First-principles data

At the r²SCAN level, a freestanding 0.57-nm-diameter nanowire oriented along the [100] direction of OsSi (space group Pm-3m) (6 atoms per repeat, as Os3Si3, 300 K, current along the wire) (remark: not checked against measurements; magnetic here, unlike the bulk, perhaps spuriously; functionals differ widely on its moments; its moments gain little, and may vanish with more k-points) shows a conductance in the ballistic limit (Fermi energy shifted by -0.2 eV) of 2.85 G₀, a conductance in the ballistic limit (Fermi energy shifted by -0.1 eV) of 3.06 G₀, a conductance in the ballistic limit (Fermi energy shifted by +0.1 eV) of 3.77 G₀ and a conductance in the ballistic limit (Fermi energy shifted by +0.2 eV) of 4.54 G₀. At the RPBE on rescaled r2SCAN geometries level, a freestanding 1.07-nm-diameter nanowire oriented along the [2-1-10] direction of Si<sub>2</sub>Ta (space group P6<sub>2</sub>22) (30 atoms per repeat, as Ta10Si20, 300 K, current along the wire) (remark: not checked against measurements; partly reconstructed from the ideal cut; functionals differ widely on its moments) shows a conductance in the ballistic limit (Fermi energy shifted by -0.2 eV) of 3.91 G₀, a conductance in the ballistic limit (Fermi energy shifted by -0.1 eV) of 3.18 G₀, a conductance in the ballistic limit (Fermi energy shifted by +0.1 eV) of 2.03 G₀ and a conductance in the ballistic limit (Fermi energy shifted by +0.2 eV) of 2.91 G₀. According to PBEsol on rescaled r2SCAN geometries, a freestanding 0.61-nm-diameter nanowire oriented along the [2-1-10] direction of Ti (space group P6<sub>3</sub>/mmc) (5 atoms per repeat, 300 K, current along the wire) (remark: not checked against measurements; partly reconstructed from the ideal cut) has a conductance in the ballistic limit (Fermi energy shifted by -0.2 eV) of 3.22 G₀, a conductance in the ballistic limit (Fermi energy shifted by -0.1 eV) of 3.17 G₀, a conductance in the ballistic limit (Fermi energy shifted by +0.1 eV) of 3.52 G₀ and a conductance in the ballistic limit (Fermi energy shifted by +0.2 eV) of 3.23 G₀. At the RPBE on rescaled r2SCAN geometries level, a freestanding 1.23-nm-diameter nanowire oriented along the [001] direction of Si<sub>2</sub>Ti (space group Cmcm) (30 atoms per repeat, as Ti10Si20, 300 K, current along the wire) (remark: not checked against measurements) shows a conductance in the ballistic limit (Fermi energy shifted by -0.2 eV) of 4.48 G₀, a conductance in the ballistic limit (Fermi energy shifted by -0.1 eV) of 4.26 G₀, a conductance in the ballistic limit (Fermi energy shifted by +0.1 eV) of 6.81 G₀ and a conductance in the ballistic limit (Fermi energy shifted by +0.2 eV) of 6.16 G₀. At the PBEsol on rescaled r2SCAN geometries level, a freestanding 1.56-nm-diameter nanowire oriented along the [001] direction of Si<sub>2</sub>Zr (space group Cmcm) (42 atoms per repeat, as Zr14Si28, 300 K, current along the wire) (remark: not checked against measurements; partly reconstructed from the ideal cut) shows a conductance in the ballistic limit of 8.48 G₀, a ballistic conductance per unit area of 0.348 ×10¹⁵ S/m², a ratio of ballistic conductance per cross-sectional area to that of the bulk of 0.922 and a conductivity relative to bulk at the same constant relaxation time of 0.342. According to r2SCAN on rescaled PBEsol geometries, a free-standing 1.91 nm diameter [110] nanowire of CoAl (space group Pm-3m) (102 atoms per repeat, as Al51Co51, 300 K, current along the wire) (remark: not checked against measurements; the k-mesh may miscount a channel) has a conductance in the ballistic limit (Fermi energy shifted by -0.2 eV) of 13.8 G₀, a conductance in the ballistic limit (Fermi energy shifted by -0.1 eV) of 12.7 G₀, a conductance in the ballistic limit (Fermi energy shifted by +0.1 eV) of 10.9 G₀ and a conductance in the ballistic limit (Fermi energy shifted by +0.2 eV) of 11.3 G₀. At the RPBE on rescaled r2SCAN geometries level, a freestanding 0.87-nm-diameter nanowire oriented along the [0001] direction of NbSi<sub>2</sub> (space group P6<sub>2</sub>22) (27 atoms per repeat, as Nb9Si18, 300 K, current along the wire) (remark: not checked against measurements; partly reconstructed from the ideal cut; functionals differ widely on its moments; very sensitive to the Fermi level) shows a conductance in the ballistic limit (Fermi energy shifted by -0.2 eV) of 1.48 G₀, a conductance in the ballistic limit (Fermi energy shifted by -0.1 eV) of 0.542 G₀, a conductance in the ballistic limit (Fermi energy shifted by +0.1 eV) of 1.87 G₀ and a conductance in the ballistic limit (Fermi energy shifted by +0.2 eV) of 2.22 G₀.